{"compound": "Li3BiO4", "space_group": "I-43m", "system": "on the lattice of Li3NbO4", "method": "HSE06 hybrid DFT", "Poisson's ratio (Hill average)": 0.300, "longitudinal speed of sound in a polycrystal [km/s]": 5.745, "transverse speed of sound in a polycrystal [km/s]": 3.070, "elastic Debye temperature [K]": 486.8}
{"compound": "Sr₃MgO₄", "space_group": "Pm-3m", "method": "PBEsol+U", "Poisson's ratio (Hill average)": 0.236, "longitudinal speed of sound in a polycrystal [km/s]": 6.312, "transverse speed of sound in a polycrystal [km/s]": 3.711, "elastic Debye temperature [K]": 492.1}